First-principles data

compound  space group  system  theory  remark  result
Ti6C5  -  (110) thin film, ~9 Å thick  DFT-LDA  -  work function φ 3.0 eV
Mn2SnF6  P-31m  -  r2SCAN+rVV10  -  largest local magnetic moment (spin contribution) 4.419 Bohr magnetons
B2 HfRu (110)  -  18.1 Å thick  rev-vdW-DF2  doubtful: it includes the strain energy of another functional's geometry  specific surface energy 2.6 J m⁻²
RhCu3Al6  P3m1, trigonal  -  r2SCAN+D3(BJ)  -  density of states within about 0.2 eV of the Fermi energy 0.163 states/eV per atom
SrLaGa2 (010)  P2_1/m, monoclinic  8.7 Å thick  HSE  -  work function φ 2.7 eV
Na2CdGeO4  I-4  neutral Ge vacancy, 40-atom cell  HSE  -  theoretical largest energy gap near the Fermi level 2.664 eV; theoretical HOMO-LUMO energy gap ΔE_HL 2.664 eV; total spin magnetic moment of the cell 4 Bohr magnetons; largest local magnetic moment (spin contribution) 0.969 Bohr magnetons
SrLa2SnO6  P2_1/c, monoclinic  -  r2SCAN+D3(BJ)  doubtful  harmonic mean of the directional hole effective masses 1.874 m_e
BaCa3Pd  P6_3/mmc, hexagonal  -  HSE  doubtful: it includes the strain energy of another functional's geometry  E_form -0.3 eV/atom
HfTi2C3 (100)  I4/mmm, tetragonal  9.4 Å thick  r2SCAN+SOC  doubtful: it includes the strain energy of another functional's geometry  specific surface energy 3.7 J m⁻²
Hf2AsP  P63/mmc  neutral As vacancy, 32-atom cell  SOGGA11  -  density of states within about 0.4 eV of the Fermi energy 0.351 states/eV per atom
GeSiC  Cm, monoclinic  -  GGA-PBEsol  -  density of states within about 0.2 eV of the Fermi energy 0.172 states/eV per atom
Co2Pd2Ni (11-20)  R3m, rhombohedral  7.8 Å thick  r²SCAN  -  net spin moment 1.0 Bohr magnetons per atom
ZrPd14In  P4/mmm, tetragonal  neutral antisite In on the Pd sublattice (site 3 of 5), supercell size: 32 atoms, reference: pure elements  MS-PBEl  doubtful: it includes the strain energy of another functional's geometry  E_f -1.7 eV
In2Al5P3Sb4  R3m, rhombohedral  substitutional S on the P site (next to 1 Al and 3 In), S doping level: 11.1%  r²SCAN  -  theoretical HOMO-LUMO energy gap ΔE_HL 0.000 eV
GaAlAsSb  Pmm2  -  PET-OMAD-S (machine-learned potential)  -  E_form -0.2 eV/atom
CoCu3In6  P3m1, trigonal  -  GGA-PBEsol  without LO-TO splitting  top zone-centre optical mode 223 cm-1
Co5B2P  Fmmm, orthorhombic  substitutional Pd on the Co site (4-fold site), 1/20 substitution  GGA-PBEsol  doubtful: it relaxed to a cell whose proportions differ from the given one's by over 8%  substitutional energy 1.3 eV
Ir2Rh3Pt2  C2/m, monoclinic  -  r²SCAN  -  density of states within about 0.4 eV of the Fermi energy 1.293 states/eV per atom; polycrystalline shear modulus in the Voigt-Reuss-Hill approximation 157.4 GPa; polycrystalline Young's modulus (Hill) 403.1 GPa; isotropic Poisson ratio (VRH) 0.281; longitudinal wave velocity of the polycrystalline aggregate 5.355 km/s; v_t (polycrystal) 2.958 km/s
PtPd3  I4/mmm  (100) surface, 5.8 Å film  r²SCAN  -  work function φ 5.2 eV
Y3ScGa2Se6  Cm, monoclinic  -  r²SCAN  -  calculated density 5.270 g/cm3; average nearest-neighbor distance 2.807 Å; unit-cell parameter a 6.988 Å; lattice constant b 12.06 Å; lattice constant c 7.297 Å; angle between the a and c axes of the conventional cell 108.6 degrees
MgSc2Au2  P4/mbm, tetragonal  -  HSE  -  theoretical band gap 0.0 eV
AuSnBi  F-43m  -  vdW-DF-C09  -  E_form 0.0 eV/atom
BaCuBi  P-6m2  Cd substituting for Cu, 1 in 8  r²SCAN  -  substitutional energy 0.1 eV
layered perovskite Rb2NiF4  -  -  GGA-PBEsol  -  theoretical HOMO-LUMO energy gap ΔE_HL 1.452 eV